When a Ge-on-In antisite defect (GeIn) in ZnInGeAs$_3$ (Cm) is calculated with HSE06, the transition level above valence band (+1/0) is 0.30 eV and the transition level below conduction band (+1/0) is 0.00 eV.
When substitutional Ni on the Sc site (NiSc) in pyrochlore Sc$_2$Si$_2$O$_7$ (Fd-3m) is calculated with r²SCAN with HSE06 band edges, the transition level above valence band (+1/0) is 0.30 eV, the transition level below conduction band (+1/0) is 5.37 eV, the transition level above valence band (0/-1) is 1.35 eV, the transition level below conduction band (0/-1) is 4.32 eV, the transition level above valence band (-1/-2) is 4.63 eV and the transition level below conduction band (-1/-2) is 1.04 eV.